{"compound": "As3FLa4", "space_group": "Cmmm", "method": "r²SCAN+rVV10", "rigidity modulus [GPa]": 36.3, "E [GPa]": 91.9, "Poisson's coefficient ν": 0.26, "D_calc [g/cm³]": 6.14, "bulk modulus under hydrostatic loading [GPa]": 64.7, "AU": 0.69}
{"compound": "magnesium mercury zinc selenide (Mg2HgZnSe4)", "space_group": "I-42m", "method": "r²SCAN+rVV10", "rigidity modulus [GPa]": 18.2, "E [GPa]": 49.3, "Poisson's coefficient ν": 0.35, "D_calc [g/cm³]": 5.09, "bulk modulus under hydrostatic loading [GPa]": 54.9, "AU": 1.1}
{"compound": "Sc6Au5Ga", "space_group": "Cmmm", "method": "r²SCAN", "rigidity modulus [GPa]": 37.9, "E [GPa]": 102, "Poisson's coefficient ν": 0.34, "D_calc [g/cm³]": 9.48, "bulk modulus under hydrostatic loading [GPa]": 109, "AU": 0.55}
{"compound": "Hf2MnFe3", "space_group": "R-3m", "method": "r²SCAN", "rigidity modulus [GPa]": 91.5, "E [GPa]": 228, "Poisson's coefficient ν": 0.25, "D_calc [g/cm³]": 11, "bulk modulus under hydrostatic loading [GPa]": 149, "AU": 0.13}
{"compound": "V4Mo3Mn intermetallic", "space_group": "P4/mmm", "method": "r²SCAN", "rigidity modulus [GPa]": 77.7, "E [GPa]": 203, "Poisson's coefficient ν": 0.31, "D_calc [g/cm³]": 8.05, "bulk modulus under hydrostatic loading [GPa]": 178, "AU": 0.66}
{"compound": "TiCoIrSn intermetallic", "space_group": "F-43m", "method": "r²SCAN", "rigidity modulus [GPa]": 71.6, "E [GPa]": 191, "Poisson's coefficient ν": 0.34, "D_calc [g/cm³]": 11.4, "bulk modulus under hydrostatic loading [GPa]": 195, "AU": 1.4}
{"compound": "CsF7Rb2Si", "space_group": "P4/mbm", "method": "r²SCAN", "rigidity modulus [GPa]": 15.6, "E [GPa]": 40.1, "Poisson's coefficient ν": 0.28, "D_calc [g/cm³]": 4.09, "bulk modulus under hydrostatic loading [GPa]": 30.5, "AU": 0.30}
{"compound": "neodymium nickel aluminum sulfide (Nd3NiAlS7)", "space_group": "P6_3", "method": "r²SCAN", "rigidity modulus [GPa]": 32.7, "E [GPa]": 83.9, "Poisson's coefficient ν": 0.28, "D_calc [g/cm³]": 4.71, "bulk modulus under hydrostatic loading [GPa]": 64.1, "AU": 0.37}
{"compound": "BiGeTe2Y4", "space_group": "P2/m", "method": "r²SCAN+rVV10", "rigidity modulus [GPa]": 40.9, "E [GPa]": 101, "Poisson's coefficient ν": 0.24, "D_calc [g/cm³]": 6.43, "bulk modulus under hydrostatic loading [GPa]": 64.8, "AU": 0.86}
{"compound": "strontium ruthenium copper germanide (Sr2RuCu3Ge4)", "space_group": "P-4m2", "method": "r²SCAN", "rigidity modulus [GPa]": 42.8, "E [GPa]": 110, "Poisson's coefficient ν": 0.29, "D_calc [g/cm³]": 6.80, "bulk modulus under hydrostatic loading [GPa]": 85.4, "AU": 0.21}
{"compound": "Y3Ru2Ge", "space_group": "P4/mmm", "method": "r²SCAN", "rigidity modulus [GPa]": 45.2, "E [GPa]": 118, "Poisson's coefficient ν": 0.31, "D_calc [g/cm³]": 7.30, "bulk modulus under hydrostatic loading [GPa]": 104, "AU": 0.04}
{"compound": "Ti6AuGa", "space_group": "Pm-3", "method": "r²SCAN", "rigidity modulus [GPa]": 74.4, "E [GPa]": 188, "Poisson's coefficient ν": 0.26, "D_calc [g/cm³]": 7.04, "bulk modulus under hydrostatic loading [GPa]": 131, "AU": 0.06}
{"compound": "ZrCoIn5 intermetallic", "space_group": "P4/mmm", "method": "r²SCAN", "rigidity modulus [GPa]": 41.2, "E [GPa]": 108, "Poisson's coefficient ν": 0.30, "D_calc [g/cm³]": 8.26, "bulk modulus under hydrostatic loading [GPa]": 91.5, "AU": 0.14}
{"compound": "La2PdPt intermetallic", "space_group": "Amm2", "method": "r²SCAN", "rigidity modulus [GPa]": 20.3, "E [GPa]": 56.2, "Poisson's coefficient ν": 0.38, "D_calc [g/cm³]": 9.46, "bulk modulus under hydrostatic loading [GPa]": 79.8, "AU": 0.63}
{"compound": "yttrium scandium arsenide (Y2ScAs3)", "space_group": "I4/mmm", "method": "r²SCAN", "rigidity modulus [GPa]": 57.5, "E [GPa]": 140, "Poisson's coefficient ν": 0.22, "D_calc [g/cm³]": 5.29, "bulk modulus under hydrostatic loading [GPa]": 83.3, "AU": 0.42}
{"compound": "magnesium palladium silicide (MgPd2Si2)", "space_group": "Fmmm", "method": "r²SCAN", "rigidity modulus [GPa]": 21.9, "E [GPa]": 62.1, "Poisson's coefficient ν": 0.42, "D_calc [g/cm³]": 5.96, "bulk modulus under hydrostatic loading [GPa]": 119, "AU": 1.2}
{"compound": "ScRh2Pt intermetallic", "space_group": "P4/mmm", "method": "r²SCAN", "rigidity modulus [GPa]": 107, "E [GPa]": 275, "Poisson's coefficient ν": 0.28, "D_calc [g/cm³]": 12.3, "bulk modulus under hydrostatic loading [GPa]": 211, "AU": 0.47}
{"compound": "TiGeVO6", "space_group": "P42nm", "method": "r²SCAN+U", "rigidity modulus [GPa]": 129, "E [GPa]": 326, "Poisson's coefficient ν": 0.27, "D_calc [g/cm³]": 5.00, "bulk modulus under hydrostatic loading [GPa]": 227, "AU": 1.1}
{"compound": "Al7BN8", "space_group": "Cm", "method": "r²SCAN", "rigidity modulus [GPa]": 139, "E [GPa]": 344, "Poisson's coefficient ν": 0.24, "D_calc [g/cm³]": 3.30, "bulk modulus under hydrostatic loading [GPa]": 221, "AU": 0.05}
{"compound": "Ca2Cu3InGe4", "space_group": "P-4m2", "method": "r²SCAN", "rigidity modulus [GPa]": 37.9, "E [GPa]": 98.1, "Poisson's coefficient ν": 0.29, "D_calc [g/cm³]": 6.03, "bulk modulus under hydrostatic loading [GPa]": 78.7, "AU": 0.05}
{"compound": "iron disilicide", "space_group": "C2/m", "method": "r²SCAN", "rigidity modulus [GPa]": 110, "E [GPa]": 274, "Poisson's coefficient ν": 0.24, "D_calc [g/cm³]": 5.15, "bulk modulus under hydrostatic loading [GPa]": 170, "AU": 0.89, "experiment": "FeSi2 (Cmce): Young's modulus 205 GPa, bulk modulus 243.5 GPa; FeSi2 (β, orthorhombic, Cmce): density 4.93 g/cm³ (X-ray)"}
{"compound": "InRuF6", "space_group": "C2/m", "method": "r²SCAN+rVV10", "rigidity modulus [GPa]": 23.3, "E [GPa]": 61.2, "Poisson's coefficient ν": 0.31, "D_calc [g/cm³]": 5.24, "bulk modulus under hydrostatic loading [GPa]": 40.1, "AU": 20}
{"compound": "cobalt selenide (Co5Se8)", "space_group": "F-43m", "method": "r²SCAN", "rigidity modulus [GPa]": 32.2, "E [GPa]": 83.6, "Poisson's coefficient ν": 0.30, "D_calc [g/cm³]": 6.37, "bulk modulus under hydrostatic loading [GPa]": 69.7, "AU": 0.02}
{"compound": "ZrVGe", "space_group": "P4/nmm", "method": "r²SCAN", "rigidity modulus [GPa]": 82.1, "E [GPa]": 206, "Poisson's coefficient ν": 0.25, "D_calc [g/cm³]": 7.00, "bulk modulus under hydrostatic loading [GPa]": 137, "AU": 2.2}